First-principles data

Compound; Symmetry; System; Theory; Remark; Substitution energy [eV]
WMoSe4; P-6m2; Cr replacing Mo (Cr_Mo), 1 in 4; PBE+D3(BJ); doubtful; 0.74
Ag; -; substitutional Fe dopant (Fe_Ag), 1 in 27; PET-OMat-S (machine-learned potential); -; 1.32
diamond cubic Si; Fd-3m; Bi substituting for Si, 1 in 54; r2SCAN meta-GGA; -; 1.82
SnGeSi; P3m1; Bi replacing Ge (Bi_Ge) (next to 1 Ge and 3 Sn), 1 in 8; PET-MAD-S 1.6 (machine-learned potential); -; 0.88
MgCdSn2P4; I-4; In replacing Cd (In_Cd), 1 in 4; DFT (PBEsol); -; 0.56
Si3C2Ge; P21; B substituting for C (site 1 of 2), 1 in 8; DFT (PBE); doubtful: it includes the strain energy of another functional's geometry; 0.22
PtSnS; P213; Te replacing S (Te_S), 1 in 8; PET-OMat-S (machine-learned potential); -; 0.67
Ti8Si7Ge; C2/m; Ga replacing Si (Ga_Si) (site 2 of 5), 1 in 14; PET-OMAD-S (machine-learned potential); -; 0.18